First-principles data

At the r2SCAN+rVV10 level, a (0 0 1)-oriented surface of sodium metagallate [Pnma, no. 62] shows a VBM depth below vacuum of 4.47 eV.
At the DFT (r2SCAN) level, a (1 1 0)-oriented surface of MgZn2F6 [P42/mnm, no. 136] shows a VBM depth below vacuum of 8.59 eV.
At the DFT (r2SCAN) level, a (1 0 1)-oriented surface of K4Cu2Te2S [I-42m, no. 121] shows a VBM depth below vacuum of 2.10 eV.
At the DFT (r2SCAN) level, the (010) surface of CsAlS2 [C2/c] shows a VBM depth below vacuum of 4.78 eV.